{"compound": "Tl2Se", "space_group": "Cmc21", "measured": "Tl2Se (phase not stated): formation enthalpy = -94.1 kJ/mol (298.15 K)", "method": "r²SCAN+rVV10", "formation energy [eV/atom]": -0.41}
{"compound": "VOF", "space_group": "Pca2₁", "measured": "VOF (rutile, P42/mnm): density = 4.41 g/cm³ (X-ray density, X-ray cell)", "method": "r2SCAN meta-GGA", "density [g/cm³]": 4.43, "signed distance to the hull of all other phases (positive above) [meV atom⁻¹]": 24, "E_coh [eV/atom]": 5.75}
{"compound": "KBrF₂", "space_group": "P4/mmm", "method": "DD-r²SCANH with spin-orbit coupling", "DD-r²SCANH Eg(min. direct) − Eg(fundamental) [eV]": 0.06}
{"compound": "Sc₆Ni₈Pt₈Si₇", "space_group": "Fm3̄m", "method": "the learned potential PET-OMATPES, at its own relaxed structure and not DFT's", "MLIP-relaxed volume [Å^3/atom]": 14.08, "formation energy ΔEf with structures relaxed and evaluated by a machine-learned interatomic potential [eV/atom]": -0.904, "MLIP energy above competing phases (MLIP-relaxed structures) [meV atom⁻¹]": 76}
{"compound": "MgIrSi", "space_group": "Pnma", "method": "r2SCAN meta-GGA", "atomic volume [Å^3/atom]": 15.4}
{"compound": "Sc₃CoPd₂Al₃", "space_group": "P6̄2m", "method": "r2SCAN meta-GGA", "maximum local moment m_max [μB]": 1.08, "magnetic polarization J [T]": 0.09, "absolute spin polarisation at the Fermi level [%]": 12, "ferromagnetic stabilization energy relative to the lowest competing magnetic order [meV per magnetic atom]": 13}
{"compound": "FrCo₂F₇", "space_group": "P4/mmm", "method": "r²SCAN+U", "theoretical bandgap energy [eV]": 2.48}
{"compound": "Lu2Sc2Zr3O12", "space_group": "P1", "method": "r2SCAN meta-GGA", "theoretical bandgap energy [eV]": 4.41}
{"compound": "Cs₂PbHgTe₄", "space_group": "I4̄2m", "method": "r²SCAN+rVV10", "formation energy [eV/atom]": -0.66}
{"compound": "TaBe4C3", "space_group": "P63/mmc", "method": "r2SCAN meta-GGA", "theoretical bandgap energy [eV]": 0.00}
{"compound": "NaAlS₂", "space_group": "P4₁2₁2", "method": "r2SCAN meta-GGA", "atomic volume [Å^3/atom]": 22.2}
{"compound": "PbHgF₄", "space_group": "Fddd", "method": "optB86b-vdW", "density [g/cm³]": 8.36}